amorphous indium zinc oxide with an atomic In:Zn ratio of 2:1, O atom (of those within 4 Å) whose 1s level changes most at an O vacancy (charge 0); HSE06 on r2SCAN geometries (remark: such values missed their lab check; a learned potential made the glass; some sites may ionize in a larger cell; some sites aren't minima in HSE06; some sites include a lasting rearrangement of the glass); size of the quadrupole coupling C_Q of ¹⁷O (mean over the 5 sites where it's bonded to 4 In) 2.70 MHz
amorphous gallium zinc oxide with an atomic Ga:Zn ratio of 1:2, O atom (of those within 4 Å) whose 1s level changes most at an O vacancy (charge +2); r2SCAN (remark: such values missed their lab check; a learned potential made the glass; most sites include a lasting rearrangement of the glass); size of the quadrupole coupling C_Q of ¹⁷O (mean over 31 sites) 3.97 MHz; size of the quadrupole coupling C_Q of ¹⁷O (lowest of 31 sites) 1.44 MHz; size of the quadrupole coupling C_Q of ¹⁷O (highest of 31 sites) 6.37 MHz; scatter (1σ) of the size of the quadrupole coupling C_Q of ¹⁷O (over 31 sites) 1.38 MHz; size of the quadrupole coupling C_Q of ¹⁷O (mean over the 5 sites where it's bonded to 2 Ga and 1 Zn) 5.70 MHz; size of the quadrupole coupling C_Q of ¹⁷O (mean over the 4 sites where it's bonded to 2 Ga and 2 Zn) 3.06 MHz
amorphous In-Ga-Zn oxide (In:Ga:Zn = 1:1:4), O atom (of those within 4 Å) whose 1s level changes most at an O vacancy (charge +2); HSE06 on r2SCAN geometries (remark: such values missed their lab check; a learned potential made the glass; some sites include a lasting rearrangement of the glass); size of the quadrupole coupling C_Q of ¹⁷O (mean over the 4 sites where it's bonded to 4 Zn) 1.71 MHz
amorphous indium gallium zinc oxide with an atomic ratio of In:Ga:Zn = 2:1:1, hydroxyl's O at interstitial H (charge -1; with two electrons trapped on metals); LAK on r2SCAN geometries (remark: such values missed their lab check; a learned potential made the glass; most sites may ionize in a larger cell; some sites aren't minima in HSE06; most sites include a lasting rearrangement of the glass; most sites are probably less stable than at charge +1); size of the quadrupole coupling C_Q of ¹⁷O (mean over the 4 sites where it's bonded to 1 In, 1 Ga and 1 Zn) 5.98 MHz; size of the quadrupole coupling C_Q of ¹⁷O (mean over the 4 sites where it's bonded to 1 In and 2 Zn) 4.81 MHz
amorphous-phase InGaZnO4, hydroxyl's O at interstitial H (charge +1); LAK on r2SCAN geometries (remark: such values missed their lab check; a learned potential made the glass; some sites aren't minima in HSE06; some sites include a lasting rearrangement of the glass); size of the quadrupole coupling C_Q of ¹⁷O (mean over the 12 sites where it's bonded to 1 In and 2 Zn) 5.52 MHz
amorphous indium gallium zinc oxide with an atomic ratio of In:Ga:Zn = 2:3:1, hydroxyl's O at an O vacancy holding two H (charge +2); HSE06 on r2SCAN geometries (remark: such values missed their lab check; a learned potential made the glass; some sites include a lasting rearrangement of the glass); size of the quadrupole coupling C_Q of ¹⁷O (mean over 8 sites) 6.00 MHz; size of the quadrupole coupling C_Q of ¹⁷O (lowest of 8 sites) 4.84 MHz; size of the quadrupole coupling C_Q of ¹⁷O (highest of 8 sites) 7.50 MHz; scatter (1σ) of the size of the quadrupole coupling C_Q of ¹⁷O (over 8 sites) 0.82 MHz
amorphous In-Ga-Zn oxide (In:Ga:Zn = 1:3:2), O atom (of those within 4 Å) whose 1s level changes most at interstitial H (charge -1); HSE06 on r2SCAN geometries (remark: such values missed their lab check; a learned potential made the glass; some sites aren't minima in HSE06; some sites include a lasting rearrangement of the glass; most sites probably have a lower form); size of the quadrupole coupling C_Q of ¹⁷O (mean over the 3 sites where it's bonded to 1 In, 2 Ga and 1 Zn) 2.26 MHz; size of the quadrupole coupling C_Q of ¹⁷O (mean over the 6 sites where it's bonded to 1 In, 1 Ga and 1 Zn) 4.41 MHz; size of the quadrupole coupling C_Q of ¹⁷O (mean over the 4 sites where it's bonded to 1 In, 1 Ga and 2 Zn) 2.93 MHz